First-principles data

crystal, system, functional, remark, Hf-177 isotropic HFCC [MHz], ¹⁷⁷Hf dipolar HFC A_dip (A∥ = A_iso + 2A_dip) [MHz]
baddeleyite-type hafnium dioxide, "Y replacing Hf complexed with F replacing O, charge +1, spin 1/2, on the O site with 3 Hf at a mean 2.08 Å, about C1 symmetry, nucleus: Hf with 7 O at 2.06 to 2.18 Å, 2.13 Å from the atom with the most spin", PBEsol on HSE06 geometries, the isotropic part lacks core polarization, -14.3, 0.45